With r²SCAN on r²SCAN+rVV10 geometries, we obtain for an unsupported 8-cation-layer ZrO2 (-101) slab cleaved from the monoclinic P21/c phase (with 5 adsorbed H2O per face in a 35 Å² surface unit cell) (remark: not checked against measurements; some molecules are loosely bound and turn easily; sensitive to the arrangement of H) a magnitude of the vacuum potential step across the slab of 0.00 eV. Calculations on an unsupported 6-cation-layer (010) slab cleaved from ferroelectric o-HfO2 (Pca21) (top and bottom surfaces each with 1 adsorbed HF per 26 Å² cell, polar direction c) with PBEsol on r²SCAN+rVV10 geometries (remark: not checked against measurements; sensitive to the arrangement of H) yield a magnitude of the vacuum potential step across the slab of 0.00 eV.